We ran harmonic transition-state theory on r2SCAN+rVV10//rev-vdW-DF2 on N2O(a) → NO(a) + N(a) on the Ru(0001) surface with a preadsorbed oxygen density of 9.8 atoms/nm² (1.02 nm² of surface per periodic cell) (remark: the same calculation in rev-vdW-DF2 missed its lab check on clean surfaces' barriers; the barrier may be too high, as the path starts above the reactants' lowest state) and found that its 200 °C forward rate constant, log10(k/s⁻¹) is 2.6, its 300 °C forward rate constant, log10(k/s⁻¹) is 4.2, its 400 °C forward rate constant, log10(k/s⁻¹) is 5.4, its lg(k_rev/s⁻¹) at 300 °C, site-normalised, unit coverages is -3.6 and its log10(reaction probability per collision from the gas) at 300 °C, site blocking by the layer ignored is -3.8. We ran harmonic transition-state theory on optB88-vdW//rev-vdW-DF2 on the reaction MoF6* + SiH3* → MoF5* + SiH3F* on tetragonal MoSi2(110) with a mixed Mo/Si termination (remark: the same calculation in rev-vdW-DF2 missed its lab check on barriers; only an estimate, as no saddle converged) and found that its log10 of the forward rate constant in s⁻¹ at 200 °C, per site at unit coverages is 10.0, its log10 of the forward rate constant in s⁻¹ at 300 °C, per site at unit coverages is 10.5, its log10 of the forward rate constant in s⁻¹ at 400 °C, per site at unit coverages is 10.8 and its lg(k_rev/s⁻¹) at 300 °C, site-normalised, unit coverages is -5.9. We ran harmonic transition-state theory on optB88-vdW//rev-vdW-DF2 on the reaction Ti(cyclo[CCHCHCHCH])(CH3)2(Cp)* → Ti(CH3)2(Cp)* + cyclo[CCHCHCHCH]* on Si-terminated TiSi(210) (axes b < c < a) (remark: the same calculation in rev-vdW-DF2 missed its lab check on barriers; an adsorbate's ring lies on the surface, and has nearly left its metal) and found that its 200 °C forward rate constant, log10(k/s⁻¹) is 2.0, its 300 °C forward rate constant, log10(k/s⁻¹) is 3.8 and its 400 °C forward rate constant, log10(k/s⁻¹) is 5.0. When the H-transfer step from adsorbed CH2CCHCHCHCCH to the Rh(100) surface, CH2CCHCHCHCCH* → CHCCHCHCHCCH* + H* is calculated with harmonic transition-state theory on rev-vdW-DF2 (remark: this method missed its lab check on barriers), the 200 °C forward rate constant, log10(k/s⁻¹) is 11.2, the 300 °C forward rate constant, log10(k/s⁻¹) is 11.5, the 400 °C forward rate constant, log10(k/s⁻¹) is 11.8, the lg(k_rev/s⁻¹) at 300 °C, site-normalised, unit coverages is 6.9 and the log10 of the probability of reaction per surface impingement from the gas at 300 °C is 0.0. When the reaction SiH4* → SiH3* + H* on Si-terminated C54-TiSi2(111) precovered with 3.9 (Cp) per nm² (1.82 nm² of surface per periodic cell) is calculated with harmonic transition-state theory on r2SCAN+rVV10//rev-vdW-DF2 (remark: the same calculation in rev-vdW-DF2 missed its lab check on clean surfaces' barriers; the layer has a lower arrangement that the search missed; the saddle has no imaginary mode on a rigid slab; the barrier may be too low, as DFT didn't follow the whole path), the 200 °C forward rate constant, log10(k/s⁻¹) is 3.4, the 300 °C forward rate constant, log10(k/s⁻¹) is 4.5, the 400 °C forward rate constant, log10(k/s⁻¹) is 5.3 and the log10(reaction probability per collision from the gas) at 300 °C, site blocking by the layer ignored is -7.2. We ran harmonic transition-state theory on rev-vdW-DF2 on Si3H8_ad → SiH3SiH2_ad + SiH3_ad on Cl-precovered NiSi2(111) (Si-term., 8.7 Cl_ad/nm²) (1.15 nm² of surface per periodic cell) (remark: this method missed its lab check on clean surfaces' barriers; the surface itself rearranges; no saddle, and the path may rise further) and found that its 200 °C forward rate constant, log10(k/s⁻¹) is -15.2, its 300 °C forward rate constant, log10(k/s⁻¹) is -10.1, its 400 °C forward rate constant, log10(k/s⁻¹) is -6.5 and its log10(reaction probability per collision from the gas) at 300 °C, site blocking by the layer ignored is -23.4. When the reaction Ru(Me-amd)2(CO)2* → Ru(CH3NC(CH3)NCH2)(Me-amd)(CO)2* + H* on Ru/Si-terminated CsCl-type RuSi(110) (Me-amd: N,N'-dimethylacetamidinate) is calculated with harmonic transition-state theory on optB88-vdW//rev-vdW-DF2 (remark: the same calculation in rev-vdW-DF2 missed its lab check on barriers; the barrier may be too low, as DFT didn't follow the whole path), the 200 °C forward rate constant, log10(k/s⁻¹) is 2.6, the 300 °C forward rate constant, log10(k/s⁻¹) is 4.2, the 400 °C forward rate constant, log10(k/s⁻¹) is 5.3, the lg(k_rev/s⁻¹) at 300 °C, site-normalised, unit coverages is -6.6 and the log10 of the probability of reaction per surface impingement from the gas at 300 °C is -6.4. We ran harmonic transition-state theory on r2SCAN+rVV10//rev-vdW-DF2 on the F-transfer step from adsorbed CH3F to the Ir(100) surface, CH3F* → CH3* + F* (remark: the same calculation in rev-vdW-DF2 missed its lab check on barriers) and found that its 200 °C forward rate constant, log10(k/s⁻¹) is -1.2, its 300 °C forward rate constant, log10(k/s⁻¹) is 1.3, its 400 °C forward rate constant, log10(k/s⁻¹) is 3.0, its lg(k_rev/s⁻¹) at 300 °C, site-normalised, unit coverages is -6.7 and its log10 of the probability of reaction per surface impingement from the gas at 300 °C is -10.2. We ran harmonic transition-state theory on rev-vdW-DF2 on the reaction cyclo[CH2CHCHCHCHCH]* → C6H6* + H* on Pt(111) (remark: this method missed its lab check on barriers) and found that its 200 °C forward rate constant, log10(k/s⁻¹) is 7.2, its 300 °C forward rate constant, log10(k/s⁻¹) is 8.4, its 400 °C forward rate constant, log10(k/s⁻¹) is 9.2 and its lg(k_rev/s⁻¹) at 300 °C, site-normalised, unit coverages is 3.6. When the reaction SiHC(CH3)(NCH3)2* → Me-amd* + SiH* on Ni(111) (Me-amd: N,N'-dimethylacetamidinate) is calculated with harmonic transition-state theory on optB88-vdW//rev-vdW-DF2 (remark: the same calculation in rev-vdW-DF2 missed its lab check on barriers), the 200 °C forward rate constant, log10(k/s⁻¹) is 12.7, the 300 °C forward rate constant, log10(k/s⁻¹) is 12.7, the 400 °C forward rate constant, log10(k/s⁻¹) is 12.7 and the lg(k_rev/s⁻¹) at 300 °C, site-normalised, unit coverages is -1.9. When dissociation of adsorbed Cu(P(CH3)3) into adsorbed Cu and adsorbed P(CH3)3 on Al/Cu-terminated θ-CuAl2(101) is calculated with harmonic transition-state theory on rev-vdW-DF2 (remark: this method missed its lab check on barriers), the 200 °C forward rate constant, log10(k/s⁻¹) is 5.2, the 300 °C forward rate constant, log10(k/s⁻¹) is 6.4, the 400 °C forward rate constant, log10(k/s⁻¹) is 7.3 and the lg(k_rev/s⁻¹) at 300 °C, site-normalised, unit coverages is 8.9. When the reaction AlH(CH3)2* → Al(CH3)2* + H* on Al/Ni-terminated NiAl(110) precovered with 3.7 (Cp) per nm² (1.64 nm² cell) is calculated with harmonic transition-state theory on RPBE//rev-vdW-DF2 (remark: the layer rearranges into a higher form than its reference, and a lower one may exist), the 200 °C forward rate constant, log10(k/s⁻¹) is 11.5, the 300 °C forward rate constant, log10(k/s⁻¹) is 11.9 and the 400 °C forward rate constant, log10(k/s⁻¹) is 12.2. We ran harmonic transition-state theory on rev-vdW-DF2 on the reaction Co(tmeda)* → Co(CH3N(CH2)CH2CH2N(CH3)CH3)* + H* on Al/Co-terminated CoAl(110) precovered with 5.5 AlCl per nm² (0.91 nm² cell, tmeda: tetramethylethylenediamine) (remark: this method missed its lab check on clean surfaces' barriers; an adsorbed state may be short-lived) and found that its 200 °C forward rate constant, log10(k/s⁻¹) is 3.6, its 300 °C forward rate constant, log10(k/s⁻¹) is 5.0, its 400 °C forward rate constant, log10(k/s⁻¹) is 6.1 and its lg(k_rev/s⁻¹) at 300 °C, site-normalised, unit coverages is 5.3. When the reaction Ni(cyclo[CCHCHCHCH])* → Ni* + cyclo[CCHCHCHCH]* on Ni-terminated δ-Ni2Si(100) (axes b < a < c) is calculated with harmonic transition-state theory on RPBE//rev-vdW-DF2 (remark: an adsorbate's ring lies on the surface, and has nearly left its metal; the saddle has no imaginary mode on a rigid slab), the 200 °C forward rate constant, log10(k/s⁻¹) is 5.5, the 300 °C forward rate constant, log10(k/s⁻¹) is 6.7 and the 400 °C forward rate constant, log10(k/s⁻¹) is 7.6. We ran harmonic transition-state theory on optB88-vdW//rev-vdW-DF2 on the reaction Si2H6* → SiH3SiH2* + H* on Ni/Si-terminated NiSi(111) precovered with 1.9 (EtCp) per nm² (1.54 nm² cell) (remark: the same calculation in rev-vdW-DF2 missed its lab check on clean surfaces' barriers) and found that its 200 °C forward rate constant, log10(k/s⁻¹) is 9.3, its 300 °C forward rate constant, log10(k/s⁻¹) is 9.6, its 400 °C forward rate constant, log10(k/s⁻¹) is 9.8 and its lg(k_rev/s⁻¹) at 300 °C, site-normalised, unit coverages is -0.3. When the reaction HCOOH* → COOH* + H* on Mo(321) precovered with 1.2 PhEt per nm² (1.67 nm² cell, PhEt: ethylbenzene) is calculated with harmonic transition-state theory on optB88-vdW//rev-vdW-DF2 (remark: the same calculation in rev-vdW-DF2 missed its lab check on clean surfaces' barriers), the 200 °C forward rate constant, log10(k/s⁻¹) is 9.6, the 300 °C forward rate constant, log10(k/s⁻¹) is 10.1, the 400 °C forward rate constant, log10(k/s⁻¹) is 10.6 and the lg(k_rev/s⁻¹) at 300 °C, site-normalised, unit coverages is 3.8.